{"compound": "gas-phase ion-pair process e⁻ + YCl2(SH) → YCl2⁺ + SH⁻ + e⁻", "method": "ωB97M-V//ωB97X-D3(BJ)", "remark": "not checked against measurements", "thermochemical threshold energy at 0 K [eV]": 8.35}
{"compound": "Cl⁻ + SiF3⁺ ion-pair channel of gas-phase SiF3Cl under electron impact", "method": "CCSD(T)//ωB97X-D3(BJ)", "remark": "not checked against measurements", "thermochemical threshold energy at 0 K [eV]": 10.60}
{"compound": "OSG (SiCOH) with two methyl groups per three Si atoms (modeled as Si27C18O45H54)", "system": "reaction Si-O + HF → Si-F + H-O of one molecule with one Si-O bond, arithmetic mean across 3 typical bonds", "method": "r²SCAN+rVV10", "remark": "barely checked against measurements; the glass is a bond-switching model; probably about 0.2 eV too low, to judge by coupled cluster on molecules", "transition-state energy (relative to the free gas and the empty glass) [eV]": 0.89, "activation barrier (from the molecule's lowest state beside the bond) [eV]": 1.11}
{"compound": "bare TiN(100)", "system": "reaction [C2H6N]* + Ru(PhEt)(Et-chd) → [C2H6N]Ru(PhEt)* + Et-chd (Ru(PhEt)(Et-chd) = (1-ethyl-1,4-cyclohexadiene)(ethylbenzene)ruthenium) at a full inhibitor layer of bis(dimethylamino)dimethylsilane (bound by SiMe2(NMe2)2 → SiC4H12N* + C2H6N*; 1.1 per nm²), less one molecule per cell,, 1.78 nm² cell, gas at 10 Pa", "method": "transition-state theory on optB88-vdW//r²SCAN+rVV10", "remark": "not checked against measurements; from a constrained structure, not a true saddle; its electronic state is in doubt; with estimated vibrations", "log10 of the net rate per site in s⁻¹, ignoring competing reactions (150 °C)": -30.9, "log10 of the net rate per site in s⁻¹, ignoring competing reactions (250 °C)": -24.0, "log10 of the net rate per site in s⁻¹, ignoring competing reactions (350 °C)": -20.3}
{"compound": "gaseous Hf(MeCp)Me(OMe)", "system": "name: methoxo(methyl)(methylcyclopentadienyl)hafnium", "method": "ωB97X-D3(BJ)", "zero-point energy [eV]": 5.115}
{"compound": "monoclinic ZrO2", "system": "F-on-O substitution (F_O), threefold-coordinated O site, +1 charge state, free-carrier scattering neglected, defect concentration 1×10²⁰ cm⁻³, directionally averaged", "method": "r²SCAN + T-matrix and Boltzmann transport", "remark": "this method missed its lab check on dopants that give free carriers; the defect's scattering is probably a little low; the host's anharmonic force constants fit less well than usual", "lattice thermal conductivity at 300 K (with only the defect's force-constant change) [W/(m K)]": 10.5}
{"compound": "HCN on (010)-oriented ScSi with a mixed Sc/Si terminating layer (crystal axes chosen so that c < a < b)", "method": "RPBE//rev-vdW-DF2", "remark": "the same calculation in rev-vdW-DF2 missed its lab check", "adsorption energy (negative if bound) [eV]": -1.28, "formation energy (against CH4(g), NH3(g) and H2(g)) [eV]": 1.92}
{"compound": "Si atom dissolved interstitially in amorphous WSi2", "system": "relaxed from the largest voids, site-averaged", "method": "DFT (r2SCAN)", "remark": "not checked against measurements; a learned potential made the glass", "solution energy (against bulk Si) [eV]": 0.53}
{"compound": "Si(100)-(2×1), with one F on each dimer atom", "system": "C atom (in C4H10Ga; bonded to 2 H, C and Ga; one of 2 alike) of reacted GaEt3 (split into C4H10FGa (with F from the slab, with no bond to the surface) and C2H5 (on Si)), coverage 0.85 per nm²", "method": "r²SCAN on r²SCAN+rVV10 geometries", "remark": "other products may be lower", "Bader charge of C (ground state) [e]": -0.34, "Bader charge of C (with the core hole, counting its charge) [e]": -1.19, "adsorbate's gain of Bader electrons with the core hole (which overstates the charge transfer)": 0.11, "range of the initial-state C 1s shifts over the like atoms (highest less lowest) [eV]": 0.12}
{"compound": "α-CaF2", "system": "C interstitial (C_i), Δμi = 0 for all elements, relative to the elemental phases", "method": "hybrid DFT (HSE06)", "remark": "a lower state may be missing; not checked against measurements", "formation energy with Fermi level in mid gap [eV]": 7.91, "most stable charge with Fermi level in mid gap [e]": 1, "formation energy with Fermi level at valence band top (charge +2) [eV]": -0.60, "formation energy with Fermi level at valence band top (charge +1) [eV]": 3.19, "formation energy with Fermi level at valence band top (charge 0) [eV]": 8.00, "formation energy with Fermi level at valence band top (charge -1) [eV]": 14.80}
{"compound": "5L-WS2 in the AbA BcB AbA CaC AcA configuration", "system": "stacking sequence read from the bottom up, capital letters denote anions", "method": "r²SCAN+rVV10", "remark": "not checked against measurements", "calculated band gap [eV]": 1.2}
{"compound": "amorphous InGaZnO_x (In/Ga/Zn molar ratio 2/1/1)", "system": "Ga atom (bonded to 4 O at 1.83 to 1.89 Å), defect-free quenched configuration #5", "method": "HSE06 on r²SCAN geometries", "remark": "such values missed their lab check; a learned potential made the glass", "quadrupole coupling C_Q of ⁷¹Ga [MHz]": -17.6}